Simulation summary

When a neutral tellurium antisite on the cadmium site (site 4 of 8) in Cd₈S₆SeTe (#160) (48 atoms/cell) is calculated with DFT-HSE06, the calculated widest gap in the density of states around E_F is 0.755 eV and the calculated energy separation between the highest filled and lowest empty states is 0.755 eV.